Computed values

| crystal | system | functional | remark | result |
|---|---|---|---|---|
| clean Si(111) 2×2, adatom/rest-atom reconstructed | Cl atom (in ClMoO2; bonded to Mo) of reacted MoO2Cl2 (split into ClMoO2 (on Si) and Cl (on Si)), coverage 0.65 per nm² | HSE06 ΔSCF on r2SCAN+rVV10 geometries | its lab check passed, but had no case like this; the real surface's full reconstruction is left out; other products may be lower | Cl 2p3/2 binding energy (referenced to the vacuum level of the adsorbate-free surface, calibrated to one measured line) 203.41 eV |
| Mo(110)-(2×1)-O (θ = 1/2, 3-fold hollow sites) | Cl atom (in Cl4W; bonded to W, and to 2 Mo of the surface) of reacted WCl5 (split into Cl4W (on Mo and O) and Cl (on Mo)), coverage 0.89 per nm² | r2SCAN ΔSCF on r2SCAN+rVV10 geometries | its lab check passed, but had no case like this; other products may be lower | BE(Cl 2p3/2) relative to the Fermi edge with single-line experimental calibration 199.00 eV |